1. hexagonal ScMgIn intermetallic (space group No. 189): r2SCAN calculated density 4.46 g/cm³, energy above the convex hull of competing phases 18 meV/atom, cohesive energy (E_coh) 3.08 eV per atom, N(EF) 0.17 per eV per atom
2. tetragonal BaTl2In2 intermetallic (space group No. 139): r2SCAN calculated density 8.11 g/cm³, cohesive energy (E_coh) 2.61 eV per atom, N(EF) 0.372 per eV per atom
3. hexagonal lithium germanide (Li2Ge) (space group No. 191): r2SCAN calculated density 3.24 g/cm³, energy above the convex hull of competing phases 34 meV/atom, cohesive energy (E_coh) 2.69 eV per atom, N(EF) 0.18 per eV per atom
4. KInTe2 (space group I4/mcm): r2SCAN calculated density 4.82 g/cm³, energy above the convex hull of competing phases -80 meV/atom, cohesive energy (E_coh) 2.84 eV per atom
5. tetragonal titanium copper hydride (Ti2CuH3) (space group No. 139): r2SCAN calculated density 5.07 g/cm³, energy above the convex hull of competing phases 224 meV/atom, cohesive energy (E_coh) 3.59 eV per atom, N(EF) 0.28 per eV per atom
6. Nb2CoB4 (space group C2/m): r2SCAN calculated density 7.27 g/cm³, cohesive energy (E_coh) 6.73 eV per atom, N(EF) 0.284 per eV per atom
7. RbTl2Cr3O12 (space group C2/m): r2SCAN calculated density 4.53 g/cm³, energy above the convex hull of competing phases -1 meV/atom, cohesive energy (E_coh) 4.38 eV per atom
8. delta-Y2S3 (space group No. 11): r2SCAN calculated density 3.80 g/cm³, energy above the convex hull of competing phases 9 meV/atom, cohesive energy (E_coh) 5.82 eV per atom; vs observed: density = 3.87 g/cm³ (monoclinic, theoretical density), cohesive energy = 5.91 eV per atom (heats of formation)
9. hexagonal BaPtSn intermetallic (space group No. 187): PBEsol calculated density 8.73 g/cm³, N(EF) 0.77 per eV per atom
10. orthorhombic CaMg2Au intermetallic (space group No. 62): r2SCAN calculated density 5.02 g/cm³, energy above the convex hull of competing phases 5 meV/atom, cohesive energy (E_coh) 2.75 eV per atom, N(EF) 0.30 per eV per atom
11. orthorhombic Ni2PtIn3 intermetallic (space group No. 65): r2SCAN calculated density 9.97 g/cm³, energy above the convex hull of competing phases 8 meV/atom, cohesive energy (E_coh) 4.07 eV per atom, N(EF) 0.40 per eV per atom
12. rhombohedral Ti2CF2 (space group No. 166): r2SCAN+rVV10 calculated density 4.32 g/cm³, energy above the convex hull of competing phases -28 meV/atom, cohesive energy (E_coh) 6.30 eV per atom, N(EF) 0.39 per eV per atom
13. hexagonal zirconium niobium telluride (ZrNbTe2) (space group No. 187): r2SCAN+rVV10 calculated density 8.04 g/cm³, energy above the convex hull of competing phases 191 meV/atom, cohesive energy (E_coh) 5.06 eV per atom, N(EF) 0.71 per eV per atom
14. cubic iron telluride (FeTe2) (space group No. 205): r2SCAN calculated density 6.97 g/cm³, energy above the convex hull of competing phases 47 meV/atom, cohesive energy (E_coh) 3.11 eV per atom, N(EF) 0.46 per eV per atom; vs observed: FeTe2 (Pnnm): cohesive energy = 3.02 eV per atom (atomization enthalpy at 298 K, from formation enthalpy); FeTe2 (frohbergite, Pnnm): density = 8.094 g/cm³ (X-ray)
15. tetragonal barium cadmium germanide (BaCd2Ge2) (space group No. 139): r2SCAN+rVV10 calculated density 6.84 g/cm³, energy above the convex hull of competing phases -18 meV/atom, cohesive energy (E_coh) 3.04 eV per atom, N(EF) 0.17 per eV per atom
16. orthorhombic BPSe4 (space group No. 23): rev-vdW-DF2 calculated density 4.00 g/cm³, energy above the convex hull of competing phases 134 meV/atom